r2SCAN+rVV10 predicts that trigonal KAm<sub>2</sub>Br<sub>6</sub> [P-31m, No. 162] has a sizes of spin moments (with spin-orbit coupling, Am) of 6.07 μB and a net spin moment (with spin-orbit coupling) of 12.71 μB per formula unit.
r2SCAN meta-GGA gives HfVPd14 [P4/mmm, no. 123] a volume of 15.1 Å³/atom.
r2SCAN meta-GGA predicts that rhombohedral Sr<sub>3</sub>LuIrO<sub>6</sub> [R-3c, No. 167] has an energy of formation of -2.77 eV/atom.
r2SCAN+U predicts that monoclinic LiVO<sub>2</sub> [C2/m, No. 12] has an electron mass (at 3° from the normal to the bc plane) of 2.1 m_e, an electron mass (along b) of 3.6 m_e and an electron mass (at 3° from c) of 5.0 m_e.
r2SCAN meta-GGA gives Sr2Pd3Al5 [Ibam] an interband ε2 (3 eV) of 6.8 and an interband ε2 (5 eV) of 6.0.
r2SCAN meta-GGA gives tetragonal Nb<sub>3</sub>As<sub>2</sub> [P4/m, No. 83] a permittivity at 633 nm (ε1) of -0.06 and a permittivity at 633 nm (ε2) of 21.
r2SCAN+rVV10 gives monoclinic CoNb<sub>2</sub>Se<sub>4</sub>S<sub>2</sub> [C2/m, No. 12] an energy of formation of -0.81 eV/atom.
r2SCAN+rVV10 predicts that monoclinic Cs<sub>5</sub>PaO<sub>6</sub> [C2/m, No. 12] has an energy of formation of -2.10 eV/atom.